interstitial C near the interface of SiO2 on the polar faces of 4H-SiC, 4.5 Å into the amorphous SiO2 from interface 2, the C face, (000-1), of 4H-SiC against SiO2, bonded to 1 O + 1 Si at charge +2, bonded to 1 O + 2 Si at charge -2
functional: r²SCAN
remark: one site in one model; one charge is only metastable; includes a wider rearrangement of the stack; not converged with the cell's size; the same calculation in HSE06 missed its lab check
E(+2/+1) − E_V in terms of the 4H-SiC valence band edge: -0.55 eV